First-principles data

crystal	symmetry	case	method	density of states within about 0.2 eV of the Fermi level [states/eV per atom]
Ir3Rh5	P4/mmm	(110)-oriented surface, film 5.7 angstroms in thickness	DFT (r2SCAN)	1.365